formula	symmetry	system	method	remark	result
aqueous reaction with reactants SiF3(OSiH3) and NH2OH and products SiF3(ONH2) and SiH3(OH)	-	1 M undissociated species in pure water, implicit solvent only	ωB97M-V/C-PCM//B3LYP-D4	checked against only a few measurements	Gibbs free energy change for the reaction at 25 °C 22.7 kJ mol⁻¹
GaEt3 adsorbed on Ru(0001), with a full layer of H in fcc hollows	-	coverage 0.99 per nm², intact	rev-vdW-DF2	not checked against measurements	adsorption energy (negative if bound) -0.72 eV
Cu at the Σ3 symmetric tilt boundary with (112) boundary plane and [1-10] tilt axis in fcc Rh	-	areal solute density 1/0.71 nm⁻²	PBEsol	only its sign in r2SCAN was checked against measurements	change in ideal work of separation per segregant atom, Rice-Wang thermodynamic model, segregant at its most favourable site on either fracture surface (negative if embrittling) -0.53 eV
MgO	Fm-3m	Mn on Mg's site, charge +2, 3 unpaired electrons, no free-carrier scattering, 1e20 defects/cm³	r²SCAN + T-matrix and Boltzmann transport	this method missed its lab check on dopants that give free carriers; leaves out scattering by the defect's spin or reorientation	phonon thermal conductivity at 300 K with the defect's mass mismatch but unchanged force constants 47.0 W/m-K
gas-phase reaction NbCl4Br → NbCl4 + Br	-	-	a collision-limit estimate on r²SCAN-D4//PBE0-D3(BJ)	not checked against measurements	common logarithm of an upper bound on the high-pressure-limit rate constant in s⁻¹ at 200 °C -9.4; common logarithm of an upper bound on the high-pressure-limit rate constant in s⁻¹ at 300 °C -4.9; common logarithm of an upper bound on the high-pressure-limit rate constant in s⁻¹ at 400 °C -1.7
the reaction CHNH* → HCN* + H* on Si-terminated IrSi(011) (axes b < a < c)	-	-	optB88-vdW//rev-vdW-DF2	not checked against measurements	energy change of the surface reaction, each species adsorbed on its own 0.78 eV
Cu adatom on freestanding pristine 1H-WSe2 monolayer, biaxially stretched by 6%	-	at the energy maximum along the penetration reaction coordinate	r²SCAN+rVV10	-	energy penalty for distorting the sheet 1.95 eV
β-Ga2O3	C2/m	vacancy of O next to interstitial H, on the O site with 3 Ga neighbours at a mean 1.91 Å, net spin 1 μB at charge +2 and 0 μB at charge +1, in a metastable form at charge +1	HISS	one charge is never the lowest (negative U); the pair isn't bound at some charges; such values missed their lab check	spectral width of the emission at T = 0 K (e⁻ capture, initial q = +2) 0.51 eV
gaseous SnMe3(Me-amd)	-	name: (N,N'-dimethylacetamidinato)trimethyltin	B2GP-PLYP-D3(BJ)//ωB97X-D3(BJ)	not checked against measurements	vertical IE 7.54 eV; adiabatic ionization energy 7.18 eV
prereaction complex for the addition MoOF4(g) + NH3(g) → Mo(NH2)(OH)F4(g)	-	singlet spin state	ωB97X-D3(BJ)	-	r(H–N) of the scissile bond 1.02 Å; Mayer bond order of the H–N bond broken in the reaction 0.96; r_Mo–N (bond formed during the reaction) 2.26 Å; Mayer bond order of the Mo–N bond formed in the reaction 0.55; r_H–O (bond formed during the reaction) 2.85 Å; Mayer bond order of the H–O bond formed in the reaction 0.00
aqueous conversion of [In(C3H5NO2S)(H2O)4]⁺ (octahedral, singlet, ligand bound by 1 amine N and 1 thiol S) to [In(C3H5NO2S)(H2O)5]⁺ (capped trigonal prismatic, singlet, ligand bound by 1 amine N and 1 thiol S)	-	balanced by liquid water; ligand, in any protonation state: L-cysteinate	ωB97M-V/SMD//B3LYP-D4 with 12 explicit outer waters and a learned potential's vibrations	not checked against measurements; unsure by about 10 kJ/mol	standard free energy change ΔG° at 25 °C 19.0 kJ mol⁻¹
clean TiN(100) surface	-	reaction W(CO)6 → W(CO)5* + CO*, supercell area of 1.16 nm²	optB88-vdW//r²SCAN+rVV10	r2SCAN+rVV10 missed its lab check on barriers	activation barrier relative to the adsorbed state 0.51 eV; transition-state energy relative to the separated reactants -0.86 eV
the gas-phase reaction TeH(OMe) → Te + MeOH	-	-	ωB97M-V//PBE0-D3(BJ)	not checked against measurements; spin-orbit coupling is treated only roughly	enthalpy change of the reaction at 298 K 37.0 kJ mol⁻¹; Gibbs free energy of reaction at 298 K and 1 bar 4 kJ mol⁻¹; Gibbs free energy of reaction at 500 K and 1 bar -18 kJ mol⁻¹; Gibbs free energy of reaction at 700 K and 1 bar -40 kJ mol⁻¹
the gas-phase reaction AlH3(NH3) → AlH3 + NH3	-	-	ωB97M(2)//PBE0-D3(BJ)	this method missed its lab check	BDE_298 112.9 kJ mol⁻¹
isolated neutral Li–Nb atom pair	-	lowest-lying state found, measured from the free-atom dissociation limit	scalar-relativistic PBE0	not checked against measurements	interatomic potential at 1.4 Å 5.612 eV; interatomic potential at 1.5 Å 4.074 eV; interatomic potential at 1.6 Å 2.637 eV; interatomic potential at 1.8 Å 0.894 eV; interatomic potential at 2 Å -0.004 eV; interatomic potential at 2.2 Å -0.444 eV
isolated neutral Pd–Cd atom pair	-	head-on impact, CM-frame energies, lowest electronic state obtained	scalar-relativistic Hartree-Fock	not checked against measurements	distance of closest approach at 1 eV 2.189 Å; distance of closest approach at 3 eV 2.001 Å; distance of closest approach at 10 eV 1.755 Å; distance of closest approach at 30 eV 1.509 Å; distance of closest approach at 100 eV 1.215 Å; distance of closest approach at 300 eV 0.952 Å
β-Si3N4(0001) with 6.0 NH2 and 6.0 NH per nm²	-	surface N atom (bonded to 2 Si, and to Mg of the adsorbate; 1.5 Å below the adsorbate-free surface's top heavy atom) beside the adsorbed product of the step N-H* + MgCp2 → N-Mg(C5H5)* + CpH, coverage 0.67 per nm²	r²SCAN ΔSCF on r²SCAN+rVV10 geometries	its lab check passed, but had no case like this; the product may have lower forms	N 1s core-electron binding energy (CEBE) from the adsorbate-free substrate's vacuum level on a scale anchored to one measured line 399.21 eV; N 1s binding energy shift relative to the substrate peak -1.21 eV; initial-state term of ΔEB(N 1s) relative to the substrate line -1.28 eV; final-state term of ΔEB(N 1s) relative to the substrate peak 0.07 eV
gas-phase dissociation HfH(vinyl)3⁺ (rearranged) → Hf(vinyl)3 + H⁺	-	-	ωB97M-V//ωB97X-D3(BJ)	not checked against measurements	ΔE_diss(0 K) 10.28 eV
amorphous InGaZnO4 of low density (4.75 g/cm³)	-	O atom (bonded to 1 In, 1 Ga and 1 Zn; 3.87 Å from the defect) at interstitial H (charge -1; as a hydroxyl; nearest metals In at 2.5 Å, Zn at 2.6 Å, In at 2.8 Å, Zn at 2.8 Å and Zn at 2.8 Å)	LAK on r²SCAN geometries	such values missed their lab check; a learned potential made the glass; metals trap two of the electrons, and in HSE06 such forms are almost never as stable as charge +1; includes a lasting rearrangement of the glass	¹⁷O quadrupolar coupling constant C_Q 4.21 MHz
ScSi	Cmcm	off-center Si on Sc's site	PBEsol + defect scattering theory	not checked against measurements	direction-averaged residual resistivity per atomic percent in the dilute limit 37.0 μΩ cm per at.%
RuAl	Pm-3m	(100) biaxial tension, equal in-plane strains, zero out-of-plane normal stress	r²SCAN	run without spin, though a magnetic state lies lower at the highest stress; past the first instability in r2SCAN	separation r(Ru–Ru) of the neighboring atoms pulled apart most when biaxially strained by 12% 3.339 Å; separation r(Ru–Ru) of the neighboring atoms pulled apart most when biaxially strained by 14% 3.398 Å; separation r(Ru–Ru) of the neighboring atoms pulled apart most when biaxially strained by 16% 3.458 Å; separation r(Ru–Ru) of the neighboring atoms pulled apart most when biaxially strained by 18% 3.518 Å
gas-phase reaction W(NEtMe)6 → W(NHMe)(NEtMe)5 + C2H4	-	-	ωB97M-V//PBE0-D3(BJ)	not checked against measurements	HTS − H_reactants at 298 K, single step 270.8 kJ mol⁻¹; one-step Gibbs energy of the transition state relative to the reactants at 298 K and 1 bar 276 kJ mol⁻¹; one-step Gibbs energy of the transition state relative to the reactants at 500 K and 1 bar 278 kJ mol⁻¹; one-step Gibbs energy of the transition state relative to the reactants at 700 K and 1 bar 279 kJ mol⁻¹
Cu2O(100) with 5.6 bridging OH per nm² (a model of copper's native oxide)	-	reaction O-H* + HfI4 → O-HfI3* + HI, 1.43 nm² cell	HSE06-D3(BJ)//r²SCAN+rVV10	r2SCAN+rVV10 missed its lab check on barriers	transition-state energy relative to the separated reactants -0.97 eV
fluorinated α-Al2O3(0001), θ(F) = 15.3 nm⁻²	-	ligand transfer F* + Si(CH3)3(NMe2) → NMe2* + SiF(CH3)3, which hands NMe2 to a top Al atom (originally bonded to 3 O and 3 F), cell area 1.37 nm²	HSE06-D3(BJ)//r²SCAN+rVV10	r2SCAN+rVV10 missed its lab check on barriers; a higher saddle may lie on the way; a surface atom is also pulled from its site; the product has a lower form	effective barrier including desorption, defined as the largest rise from any state to a later state 2.93 eV